First-principles data

| compound | method | remark | activation energy (Ea) relative to the adsorbed reactant state [eV] |
|---|---|---|---|
| the reaction AlBrI3* → AlI3* + Br* on Al-terminated Al3Ta(110) | RPBE//rev-vdW-DF2 | a bond is so stretched that an adsorbate may be little more than its pieces | 0.03 |